Compound, Symmetry, System, Functional, Remark, Result, observed
"freestanding (010)-oriented HfO2 thin film 4 cation layers thick, cut from the ferroelectric orthorhombic Pca2_1 phase", -, "unpassivated film, lattice optimized in the film plane, pre-relaxation areas, c is the polar axis", LDA on r2SCAN+rVV10 geometries, not checked against measurements, surface energy γ (mean of both faces) 2.10 J/m^2; energy difference E − E_m (m: bulk monoclinic P21/c phase) 912.7 meV per cation; parent bulk phase energy with the monoclinic (P21/c) bulk set to zero 48.6 meV per cation; magnitude of the vacuum-level step across the film 0.00 eV, -
free-standing (100) slab of antipolar orthorhombic (Pbca) Hf0.5Zr0.5O2 with 6 cation layers, -, "indices for lattice parameters 10.0, 5.2 and 5.1 Å, cation planes alternately Hf and Zr, ε_biaxial = +1.5%, pristine surfaces", HSE06 on r2SCAN+rVV10 geometries, not checked against measurements, "surface energy γ (mean of both faces, relative to the equally strained crystal) 1.75 J/m^2; E_rel (ref. bulk m-phase, P21/c, at zero strain) 574.4 meV per cation; total energy of the uncleaved crystal at matching strain relative to that of undeformed monoclinic bulk (space group P21/c) 78.1 meV per cation; magnitude of the vacuum-level step across the film 0.00 eV", -
Rh(701) surface, Fm-3m, "vicinal to (100), no surface reconstruction", LDA on rescaled PBEsol geometries, not checked against measurements, surface energy γ 3.18 J/m^2, -
free-standing (111) slab of monoclinic (P21/c) ZrO2 with 8 cation layers, -, pristine surface, PBEsol on r2SCAN+rVV10 geometries, not checked against measurements, surface energy γ (mean of both faces) 1.28 J/m^2; energy difference E − E_m (m: bulk monoclinic P21/c phase) 247.2 meV per cation; magnitude of the vacuum-level step across the film 0.00 eV, -
unsupported slab model of β-Ga2O3(001) built from 6 cation layers of the C2/m crystal, -, "indices based on a 12.2 × 3.0 × 5.8 Å unit cell, 2×1 supercell, coverage of 2 NH3 per 37 Å² on each side", LDA on r2SCAN+rVV10 geometries, not checked against measurements, "surface energy γ (mean of both faces, relative to the crystal and free NH3 at 0 K) -0.15 J/m^2; energy relative to the bulk β (C2/m) phase and free NH3 at 0 K -29.7 meV per cation; adsorption energy per NH3 relative to the bare film (negative if favorable) -2.152 eV", -
Cu(111) surface, Fm-3m, assuming the surface does not reconstruct, PBEsol, not checked against measurements, surface energy γ 1.61 J/m^2, Cu (Fm-3m): mean surface energy 1.65 J/m²
"free-standing α-Al2O3 in the corundum structure (R-3c, (01-12) slab, thickness = 8 cation layers)", -, "planes indexed using lattice constants 4.8, 4.8, 13.0 Å, after adsorption of 2 HF on each face of the 24 Å² cell", r2SCAN on r2SCAN+rVV10 geometries, not checked against measurements, "surface energy γ (mean of both faces, relative to the crystal and free HF at 0 K) -0.86 J/m^2; energy with respect to the bulk α phase (corundum, R-3c) and gas-phase HF at 0 K -163.4 meV per cation; adsorption energy per HF relative to the bare film (negative if favorable) -2.136 eV", -
freestanding rutile-type TiO2 (P42/mnm) nanosheet with (100) faces and a thickness of 6 cation layers, -, 1 adsorbed H2O per face in a 2×2 cell (54 Å²), LDA on r2SCAN+rVV10 geometries, the same calculation in r2SCAN+rVV10 missed its lab check, "surface energy γ (mean of both faces, relative to the crystal and free H2O at 0 K) 0.61 J/m^2; adsorption energy per H2O relative to the bare film (negative if favorable) -1.565 eV", -
Ni2Si, Pnma, "(111) surface, outer planes as cut: Si/Ni/Ni/Ni at depths of 0.0/0.6/0.7/0.9 Å, axes: 5.0 × 3.7 × 7.0 Å", r2SCAN+rVV10//rev-vdW-DF2, not checked against measurements, surface energy γ (at mid-range chemical potentials) 2.92 J/m^2, -